Calculated properties

An Os$_{\mathrm{Ti}}$ center in rutile TiO$_2$ (charge 0, spin 1, about D2h symmetry, nucleus: Os with 6 O at 1.95 to 2.01 Å, part of the defect and with the most spin) was studied in HSE (remark: transition-metal guests' couplings missed their lab check; the orbital term is left out, and may be large; the isotropic part lacks core polarization; in a test radical the isotropic part was over 25% off the all-electron value), where its ¹⁸⁹Os anisotropic hyperfine parameter b (A$_∥$ = a + 2b) equals 40.5 MHz.